Computed values

crystal & symmetry & system & theory & remark & result \\
\hline
clean a-Al$_{2}$O$_{3}$ surface & - & etch step CHF3(g) → CF2 (near the surface, with no covalent bond to it) + F (on 1 Al) + H (on 1 O) (CHF3 breaking its C-F bond), 1.11 nm² cell & RPBE//r2SCAN+rVV10 & not checked against measurements; one patch of a glass that a learned potential made; other bonds change too & activation energy E$_{a}$ with respect to the adsorbed reactant state 0.46 eV; ΔE‡ measured from the separated reactants 0.36 eV; backward barrier 0.35 eV \\
ZnSe & - & point defect V$_{Se}$, charge 0, atom: Zn with 3 Se at 2.38 Å, 3.0 Å from the defect & HSE06 ΔSCF on r2SCAN geometries & such values missed their lab check, which had only other elements & Zn 2p core-level shift relative to the perfect crystal 0.59 eV \\
cation-substituted wurtzite AlN with 25 Mg and 25 Zr atoms per 100 cation sites and all dopants in every other cation layer perpendicular to the c axis & - & stress-free, Al24Mg12Zr12N48 cell, single domain & r2SCAN+rVV10 & not checked against measurements & stress-form piezoelectric constant (e33) 2.09 C/m2; stress-form piezoelectric constant (e31) -0.54 C/m2; stress-form piezoelectric constant (e15) -0.41 C/m2; substrate-clamped piezoelectric coefficient (e$_{31}$,f) -1.78 C/m2 \\
ordered Hf$_{0.5}$Zr$_{0.5}$O$_{2}$ & P2$_{1}$, #4 & point defect Rh$_{Zr}$, an ordered alloy & DD-RSH-CAM & the carriers may be the host's own; a charge may not be stable; a further charge may be stable & maximum stable charge state, q$_{max}$ 3 e \\
Nb substituted for one Mo atom 0.1 Å beneath the Mo/Si-terminated tetragonal MoSi$_{2}$(110) surface & - & - & BEEF-vdW on rescaled rev-vdW-DF2 geometries & the same calculation in rev-vdW-DF2 missed its lab check on pure metals & ΔE$_{sub}$ (Nb from Nb(s), Mo to Mo(s)) -0.09 eV; E$_{segr}$ from a like site at 4.6 Å depth to this site (negative if exothermic) -0.32 eV \\
Zr substituting for Al at the (211) twin boundary in θ-CuAl2 & - & one solute atom per 0.74 nm² & RPBE & not checked against measurements & free-surface minus interface segregation energy per solute atom (Rice-Wang, negative = embrittling), with the most stable site on either fracture surface 0.32 eV \\
monoclinic HfO$_{2}$ & P2$_{1}$/c, #14 & point defect W$_{i}$, net spin 1 μB at charge -1 and 0 μB at charge -2 & r2SCAN & such values missed their lab check & reorganization energy in charge state -1, from the optimized geometry of charge state -2 0.77 eV; Huang–Rhys factor S for relaxation in charge state -1 from the geometry of charge state -2 33; effective phonon frequency ħΩ for charge state -1 in the -1/-2 configuration coordinate diagram 16 meV; reorganization energy in charge state -2, from the optimized geometry of charge state -1 0.82 eV; Huang–Rhys factor S for relaxation in charge state -2 from the geometry of charge state -1 36; effective phonon frequency ħΩ for charge state -2 in the -1/-2 configuration coordinate diagram 17 meV \\
amorphous In-Ga-Zn oxide (In:Ga:Zn = 2:3:1) & - & Ga atom (bonded to 4 O; 2.51 Å from the defect) at interstitial H (charge +1; as a hydroxyl; nearest metals Ga at 2.5 Å, In at 2.6 Å, Zn at 2.7 Å, In at 2.8 Å and Ga at 2.8 Å) & LAK on r2SCAN geometries & such values missed their lab check; a learned potential made the glass & ⁷¹Ga quadrupolar coupling constant C_Q 24.2 MHz \\
AuAl$_{2}$ & Fm-3m, #225 & freestanding [100]-oriented nanowire, 0.48 nm in diameter,, 6 atoms per repeat, as Al4Au2, 300 K, current along the wire & PBEsol + non-self-consistent spin-orbit coupling on rescaled r2SCAN geometries & not checked against measurements; gapped, so only thermal carriers conduct and the value is very unsure & ballistic conductance 0.441 G₀; ballistic conductance normalised to cross-sectional area 0.190 ×10¹⁵ S/m²; ballistic conductance per unit area relative to bulk 0.287; conductivity normalised by its bulk value at the same constant τ 0.0913 \\
second transition state in the aqueous cleavage of the Si-N bond of Si(NH$_{2}$)$_{2}$(OH)-NHSiH$_{3}$ (a cluster model of silicon nitride) by water & - & 1 further explicit water, in pure water, associative path; at this point: H transfer & B3LYP-D4/C-PCM & - & Si-N bond distance (bond to the leaving group) 1.924 Å; imag. freq. (abs. value) 439 cm⁻¹ \\
surface reaction Ir(CH$_{2}$CHCH$_{2}$)$_{3}$(ads) + O(ads) → Ir(CH$_{2}$CHCH$_{2}$)$_{2}$(CH$_{2}$CCH$_{2}$)(ads) + OH(ads) on Ir(111) bearing 5.0 preadsorbed O per nm² & - & 1.61 nm² cell & harmonic transition-state theory on rev-vdW-DF2 & this method missed its lab check on clean surfaces' barriers; may be too fast, as any rise to the separated fragments isn't counted & 200 °C forward rate constant per site at unit coverages, log10(k/s⁻¹) 4.3; 300 °C forward rate constant per site at unit coverages, log10(k/s⁻¹) 5.8; 400 °C forward rate constant per site at unit coverages, log10(k/s⁻¹) 6.9 \\
C-type (bixbyite) In$_{2}$O$_{3}$(111) without adsorbates & - & Zr atom (in Cl3Zr; bonded to 3 Cl, and to 3 O of the surface) of reacted ZrCl4 (split into Cl3Zr (on In and O) and Cl (on In)), coverage 0.56 per nm² & PBEsol ΔSCF on r2SCAN+rVV10 geometries & not checked against measurements; other products may be lower; less sure for a transition metal in a compound & Zr 3d5/2 core-level shift with respect to Zr bound to 4 Cl atoms in gaseous ZrCl$_{4}$ -1.93 eV \\
reaction Co(tmeda)Cl2(g) + 3 SiH3CH3(g) → CoSi2(s) + tmeda(g) + SiCl2(g) + 3/2 C2H2(g) + 15/2 H2(g) & - & tmeda: tetramethylethylenediamine & RPBE//rev-vdW-DF2 & this method missed its lab check, putting depositions too far uphill & reaction energy without zero-point or thermal corrections 4.99 eV; free energy change of the reaction at 200 °C, 1 bar of each gas 0.12 eV; free energy change of the reaction at 300 °C, 1 bar of each gas -0.69 eV; free energy change of the reaction at 400 °C, 1 bar of each gas -1.53 eV \\
amorphous In-Ga-Zn oxide (In:Ga:Zn = 1:2:1) & - & O atom (bonded to 1 In and 2 Ga; 2.73 Å from the defect) at interstitial H (charge -1; as H on metal; nearest metals Zn at 1.6 Å, Ga at 1.8 Å, Ga at 2.6 Å, Ga at 3.2 Å and In at 3.2 Å) & r2SCAN & not checked against measurements; a learned potential made the glass; usually not the lowest form at this charge; includes a lasting rearrangement of the glass; without the cell's charged background, about 0.2 eV higher per unit of positive charge; with the core hole its sign may differ & ΔE$_{B}$(O 1s, initial state) with respect to the pristine-film O average 0.01 eV; initial-state chemical shift of the O 1s XPS binding energy from the same atom's defect-free value 0.09 eV \\
Ge(110), with one H on each top Ge atom, after replacing 8.8 H per nm² by Br & - & reaction H(surface) + HBr(g) → Br(surface) + H2(g), 1.36 nm² cell & rev-vdW-DF2//r2SCAN+rVV10 & r2SCAN+rVV10 missed its lab check on metals; a rebuilt layer, which a real surface needn't reach & cumulative average reaction energy up to this coverage, starting from zero -0.65 eV; mean energy of reaction for raising the coverage from 6.6 per nm² to this value -0.43 eV \\
glassy GeSe$_{2}$ & - & reaction Se-Se + CH3OH → Se-OCH3 + H-Se of one molecule with one Se-Se bond, at one 2.36 Å bond picked for a low transition state, with the attacked Se bonded to 1 Ge and 1 Se, and the leaving Se to 1 Se and 1 Ge at an angle of 101° to the bond, at the transition state & r2SCAN+rVV10 & a learned potential made the glass; a higher saddle may lie on the way & imaginary vibrational frequency with the remaining glass atoms frozen 355 cm⁻¹; distance between the attacked and leaving Se atoms 3.74 Å; distance between the attacked Se and the O of the molecule 1.91 Å; separation of the migrating hydrogen from the molecule-derived oxygen 1.21 Å; Se(leaving)–H(transferred) distance 1.75 Å \\